First-principles data

Compound  Space group  System  Method  Density of states within about 0.2 eV of the Fermi level [states/eV per atom]
hexagonal Au2C  P63/mmc, #194  in the Au2B lattice  HSE06  0.371